Computed values

a film of R-3m MgAl₂Se₄(0001) on P-3m1 Ge₂Sb₂Te₅(0001) was studied in r²SCAN+rVV10, where its work of separation equals 0.216 J m-2, its minimum atom–atom distance between film and substrate equals 3.71 Å and its interfacial dipole equals -0.0940 eV.
Within r²SCAN+rVV10 with HSE06 band edges, the P6₃/m Ba₄Ta₂O₉(10-10)/Pm-3m BaSnO₃(110) heterojunction is found to have a valence band discontinuity ΔEv (positive if higher in the film) of 2.11 eV and a conduction band discontinuity ΔEc (positive if higher in the film) of 5.13 eV.
a film of C2/m Al₂O₃(100) on Fm-3m RbCl(100) was studied in r²SCAN+rVV10, where its work of separation equals 0.286 J m-2, its minimum atom–atom distance between film and substrate equals 2.55 Å and its interfacial dipole equals 0.487 eV.
Within r²SCAN with hybrid band edges, the amorphous Nb₀.₇Ti₀.₃O₂.₃₅/4H-SiC heterojunction (remark: a learned potential made the glass; this method failed a lab check: barrier for electrons) is found to have a conduction band discontinuity ΔEc (positive if higher in the insulator) of -0.207 eV.